Task: estimate the DFT-HSE06 result for calcium magnesium dioxide (Pnma).
Answer: calculated direct band gap 4.98 eV

Task: estimate the HSEsol result for Hf₄AsN₄Te (P1̄).
Answer: calculated direct band gap 1.73 eV, calculated fundamental gap including spin–orbit effects 1.59 eV, mass density 9.18 g cm⁻³ and formation energy with respect to competing phases 21 meV per atom

Q: What does DFT-HSE06 give for ordered In₁.₅Ga₀.₅Se₀.₅S₂.₅ (P3m1)?
A: The calculated direct band gap is 1.45 eV and the calculated fundamental gap including spin–orbit effects is 1.18 eV.

Q: What does DFT-HSE06 give for Ag2MnSiSe4 (Pmn21)?
A: The calculated direct band gap is 2.01 eV and the calculated fundamental gap including spin–orbit effects is 2.00 eV.